At the GGA-PBE level, SnNiIn₂ in #225 shows a density of states within about 0.2 eV of the Fermi level of 0.578 states/eV per atom and a mean Fermi velocity of 5.798 10⁵ m/s.